| formula | space group | functional | result |
|---|---|---|---|
| TiRh7 | Fm-3m, No. 225 | rSCAN | density of states within about 0.4 eV of the Fermi energy 0.962 states/eV per atom |
| NbTaGe2Sb2 | P4mm | GGA-PBEsol | mean atomic volume 18.6 Å3/atom |